| Crystal | Symmetry | Case | Functional | Remark | Isotropic hyperfine parameter a for ²⁷Al [MHz] | b(²⁷Al) = (A<sub>∥</sub> − A<sub>iso</sub>)/2 [MHz] |
|---|---|---|---|---|---|---|
| aluminum nitride (AlN) | - | platinum incorporated on the aluminum sublattice, charge -2, spin 1/2, about C1 symmetry, nucleus: Al with 4 N at 1.82 to 1.90 Å, 3.02 Å from the atom with the most spin | DD-PBE0 on HSE06 geometries | the isotropic part lacks core polarization | 12.8 | 1.49 |
| α-alumina | R-3c | yttrium incorporated on the aluminum sublattice paired with carbon incorporated on the oxygen sublattice, charge +1, spin 1/2, about C1 symmetry, nucleus: Al with 6 O at 1.84 to 1.97 Å, 2.88 Å from the atom with the most spin | DD-PBE0 on HSE06 geometries | a lower, rearranged state exists; the isotropic part lacks core polarization | 18.2 | 1.73 |